Calculations on a nitrogen interstitial complexed with an yttrium-on-aluminum substitution in AlN (charge +1, spin 1, about C1 symmetry, nucleus: N with 1 N at 1.25 Å, 2 Al at 1.81 to 2.30 Å and 1 Y at 2.31 Å, part of the defect and with the most spin) with DFT-HSE06 yield a site-projected net spin of p character (PAW sphere) of 0.622 electrons.

With rev-vdW-DF2, we obtain for the band of the antisymmetric Si-C stretch of CH3 bonded to Si (mixed with the Al-O stretch of OH bonded to two Al; rock of CH3 bonded to Si; 2 modes per cell) at the reacting site before the step O-SiMe3* + ZnEt2 → O-ZnEt* + SiMe3Et (earlier: SiMe3(NMe2) binds at O-H and loses NMe2 as HNMe2) on hydroxylated α-Al2O3(0001), with 15.3 bridging OH per nm² (1.4 nm² cell) an average length of the bonds undergoing the stretching vibration of 1.893 Å.